Simulation summary

* MoO$_2$Cl$_2$ adsorbed on fluorinated MgO(111) with 13.1 bridging F per nm², 1.09 intact molecules per nm²: rev-vdW-DF2//r²SCAN+rVV10 (remark: not checked against measurements) electronic adsorption energy ΔE$_{ads}$, exothermic negative -0.28 eV
* wurtzite GaN, B$_{\mathrm{Ga}}$-V$_{\mathrm{Ga}}$ pair, lowest-energy structure taken separately for each charge: DFT (r2SCAN) (remark: not checked against measurements) lowest principal value of the defect elastic dipole, q = -2, Fermi energy at the valence-band maximum (expansion positive) -16.1 eV, middle eigenvalue of the elastic dipole tensor, charge state -2, E$_F$ at the valence band maximum (positive for lattice expansion) -10.9 eV, highest elastic dipole principal value for the defect with charge -2, Fermi level at the top of the valence band (expansion positive) -9.9 eV
* Pb$_2$ZrTiO$_6$ (R3m, No. 160), Ag$_{\mathrm{Ti}}$: DFT (r2SCAN) nearest-neighbour Ag–O distance, charge state 0 2.01 angstrom, silver displacement from the lattice site in the 0 charge state 0.12 angstrom, nearest-neighbour Ag–O distance, charge state -2 2.12 angstrom, silver displacement from the lattice site in the -2 charge state 0.04 angstrom, nearest-neighbour Ag–O distance, charge state -3 2.08 angstrom, silver displacement from the lattice site in the -3 charge state 0.77 angstrom
* interstitially incorporated Mg in amorphous WSi$_2$, largest-void insertion with ionic relaxation, mean of the per-site values: PBEsol on r²SCAN geometries (remark: the same calculation in r2SCAN missed its lab check; a learned potential made the glass; other atoms move most in some hops; single hops understate the barrier to diffusion) min E$_m$ (single hop) 1.19 eV, E$_{sol}$ at the saddle point of the easiest hop, referenced to bulk Mg 1.20 eV
* MgZn7Se8 (F-43m), interstitial Fe, an ordered alloy, with the pure elements as reservoirs: r²SCAN with HSE06 band edges (remark: a lower state may be missing; not checked against measurements) formation energy ΔE$_f$ with the Fermi level at the center of the bandgap 2.19 eV, stable charge state q at midgap E$_F$ 1 e
* Al(N(CH3)2)2(Me-amd) adsorbed on Al/Co-terminated CoAl(110), Me-amd: N,N'-dimethylacetamidinate: optB88-vdW//rev-vdW-DF2 (remark: the same calculation in rev-vdW-DF2 missed its lab check on binding energies) harmonic Gibbs free energy of adsorption at 10 Pa and 300 °C -0.11 eV, harmonic Gibbs free energy of adsorption at 10 Pa and 400 °C 0.25 eV
* a-In-Zn-O (cation ratio In:Zn = 1:3), O atom (bonded to 2 In and 2 Zn at 1.94 to 2.24 Å), quenched structure 5, no defects: DFT (r2SCAN) (remark: such values missed their lab check; a learned potential made the glass) ¹⁷O quadrupolar coupling constant C_Q -2.71 MHz, quadrupole asymmetry parameter η 0.69
* Ga adatom on Cu(110): transition-state theory on RPBE with r²SCAN+rVV10's prefactor (remark: the same calculation in r2SCAN+rVV10 missed its lab check on barriers; the prefactor is assumed, and may be tenfold off) k$_{ex}$ per path, adatom ↔ surface atom (T = 25 °C) 1.3e+08 s⁻¹, k$_{ex}$ per path, adatom ↔ surface atom (T = 100 °C) 9.5e+08 s⁻¹, k$_{ex}$ per path, adatom ↔ surface atom (T = 250 °C) 8.8e+09 s⁻¹, k$_{ex}$ per path, adatom ↔ surface atom (T = 400 °C) 3e+10 s⁻¹
* (0001) surface of β-Si$_3$N$_4$ bearing 6.0 Si-H and 6.0 NH per nm², recoil ejection of H from the surface, momentum imparted along the outward normal to H lying 0.37 Å below the uppermost atom and held to the surface by 1 H-N bond, 1.50 nm² surface cell at 0 K: RPBE on r²SCAN geometries (remark: not checked against measurements) unrelaxed removal energy of neutral H (all atoms fixed) 4.59 eV
* InP (F-43m), Ni on In's site at the P core of the 90° Shockley partial, Burgers vector 1/6⟨112⟩, line along ⟨110⟩, glide plane (111), core structure: glide set, with the double-period reconstruction, one defect per 16.7 Å of line: HSE06 on r²SCAN geometries (remark: not checked against measurements; includes the potential of a charged line, which depends on the cell) -1/-2 charge-state transition energy at the dislocation core, referenced to the bulk valence band edge 1.13 eV
* 4H-SiC (P6$_3$mc, No. 186), Ga replacing Si complexed with vanadium replacing Si, hk configuration on Si sites, total magnetic moment 0 μ_B for q = 0 and 1 μ_B for q = -1: hybrid DFT (HSE06) (remark: such values missed their lab check) PL FWHM (0 K, electron capture, initial charge 0) 0.42 eV, luminescence band width at 0 K for capture of a hole by the defect with charge -1 0.41 eV
* the transition state of the gas-phase protolysis WBr5 + (CH3)3CNH2 → W((CH3)3CNH)Br4 + HBr, doublet path: ωB97X-D3(BJ) imag. freq. (abs. value) 549 cm⁻¹, net charge of the first reactant fragment from Hirshfeld population analysis -0.10 e, net spin population on the first reactant fragment 1.00